Computed values

crystal  system  method  remark  result
transfer of C2H4 from adsorbed Ir(C2H4) to the Ir(100) surface, leaving an Ir adatom  -  r2SCAN+rVV10//rev-vdW-DF2  this method puts whole depositions too far uphill  reaction energy (each species adsorbed separately) 0.28 eV
clean bixbyite In2O3(111) surface  etch step (*Cl)2(*O)2(*OH)InCl → the surface without it + InCl3(g) (InCl3 leaving; once the site has reacted with 3 HCl), supercell cross-section 1.78 nm²  r2SCAN+rVV10  not checked against measurements; other bonds change too  reaction energy (to the separated products) 2.99 eV; desorption energy of the gaseous product 2.78 eV
CH3CH2OH(a) → CH2CH2OH(a) + H(a) on Ru(0001) precovered with 0.6 p-cymene/nm²  1.59 nm² cell, cymene: p-cymene  optB88-vdW//rev-vdW-DF2  not checked against measurements  reaction energy (each species adsorbed separately) -0.02 eV
AlClF2* → AlClF* + F* on the Al-terminated Ni2Al3(10-11) surface  -  optB88-vdW//rev-vdW-DF2  this method puts whole depositions too far uphill  reaction energy (each species adsorbed separately) 0.37 eV
hydroxylated bixbyite Y2O3(111), OH_br density = 3.1 nm⁻² (br = bridging)  reaction O-H* + Y(EtCp)3 → O-Y(EtCp)2* + EtCpH (first ligand exchange), periodic surface cell, 1.94 nm²  r2SCAN+rVV10  not checked against measurements  reaction energy (from the separated reactants to the separated products) -0.39 eV; reaction energy (from the separated reactants to the separated products, at the best site found) -0.95 eV; reaction energy (from the separated reactants to the adsorbed products, before desorption) -1.47 eV; desorption energy of the gaseous product 1.08 eV
amorphous InGaZnO4 with 6.9 OH per nm²  reaction O-H* + Zr(NEtMe)4 → O-Zr(NEtMe)3* + HNEtMe (first ligand exchange), 1.16 nm² cell  RPBE//r2SCAN+rVV10  not checked against measurements; one patch of a glass that a learned potential made; the path is probably at a poor site  reaction energy (from the separated reactants to the separated products) -0.56 eV; reaction energy (from the separated reactants to the adsorbed products, before desorption) 0.37 eV; desorption energy of the gaseous product -0.93 eV
reaction HfCp2* + H* → Hf(Cp)* + CpH* on Si-terminated HfSi(210) (axes b < c < a)  -  r2SCAN+rVV10//rev-vdW-DF2  this method puts whole depositions too far uphill  reaction energy (each species adsorbed separately) 0.50 eV
the reaction Ni(Cp)* → Ni* + (Cp)* on Ni/Si-terminated NiSi(010) (axes b < a < c)  -  rev-vdW-DF2  this method puts whole depositions too far uphill  reaction energy (each species adsorbed separately) -0.24 eV
H-covered Si(111) with one adatom bound to each topmost Si  etch step (*Si)2SiBr2 + HBr(g) → (*Si)SiBr3 + *SiH (HBr breaking the Si-Si back bond; once the site has reacted with 1 HBr), supercell cross-section 1.15 nm²  rev-vdW-DF2//r2SCAN+rVV10  not checked against measurements; other bonds change too  reaction energy (from the separated reactants to the product) 1.11 eV
reaction (MeCp)* → cyclo[C(CH3)CHCCHCH]* + H* on Al-terminated D023-ZrAl3(110)  -  rev-vdW-DF2  not checked against measurements  reaction energy (each species adsorbed separately) 0.31 eV
otherwise clean Si(001)-2×1, with its top layer of Ge  reaction AsH2* → AsH* + H* (decomposition of an adsorbed fragment; the group's H moves to a surface Ge atom that is two bonds from its site, and its As atom bonds to a surface Ge atom that is two bonds from its site) at the two atoms of one dimer (Ge-AsH2 and Ge-H), 2.36 nm² cell  r2SCAN+rVV10  not checked against measurements; a bare dimer is flat rather than buckled in some state; a state with two lone dangling bonds may have a lower, spin-polarized form  reaction energy -0.01 eV
amorphous SiBCN (hydrogen content 8 at.%, cell composition Si28B24N54C8H10)  reaction B-C + HBr → B-Br + H-C of one molecule with one B-C bond, 3 typical bonds, averaged  rev-vdW-DF2 on r2SCAN+rVV10 geometries  the same calculation in r2SCAN+rVV10 missed its lab check on reaction energies; the glass is a bond-switching model; this glass's gap and easiest reactions may be those of defects; many such bonds gave no path  reaction energy (from the free gas and the empty glass, negative if favourable) 0.66 eV
surface reaction NH3_ads + I_ads → NH2_ads + HI_ads on Si-terminated Mo5Si3(110)  -  optB88-vdW//rev-vdW-DF2  not checked against measurements  reaction energy (each species adsorbed separately) 1.16 eV
elementary step CF2C(O)CC(CF2)O* → CF2C(O)CC(CF)O* + F* on the Al/Cu-terminated η2-CuAl(001) surface, with cell axes ordered b < c < a  -  RPBE//rev-vdW-DF2  not checked against measurements  reaction energy (each species adsorbed separately) -1.48 eV
Al–ligand bond scission on Al-terminated NiAl(100) (Al(CH3CH(CH2)CH3)Cl2* → AlCl2* + CH3CH(CH2)CH3*)  -  RPBE//rev-vdW-DF2  this method puts whole depositions too far uphill  reaction energy (each species adsorbed separately) 0.04 eV
decomposition of AlH(CH3)2* to Al(CH3)2* + H* over aluminum-terminated Al3Ti(110) with preadsorbed chlorine (10.0 atoms/nm²)  cell cross-section 1.4 nm^2  r2SCAN+rVV10//rev-vdW-DF2  this method puts whole depositions too far uphill; the surface itself rearranges; an adsorbed state may be short-lived; the layer rearranges into a lower form than its reference; the layer has a lower arrangement that the search missed; may include a further rebuilding of the surface  reaction energy (each species adsorbed separately) -0.60 eV